{"compound": "interstitial H in amorphous In-Ga-Mg oxide (In:Ga:Mg = 1:1:1)", "system": "mean over samples", "method": "HSE06 + transition-state theory with r²SCAN prefactors", "remark": "a learned potential made the glass; the activation energy is too high, to judge by measurements on In-Ga-Zn oxides", "log10 of the defect diffusivity in cm²/s, charge +1, 100 °C": -19.8, "log10 of the defect diffusivity in cm²/s, charge +1, 200 °C": -15.8, "log10 of the defect diffusivity in cm²/s, charge +1, 300 °C": -13.2, "log10 of the defect diffusivity in cm²/s, charge +1, 400 °C": -11.4}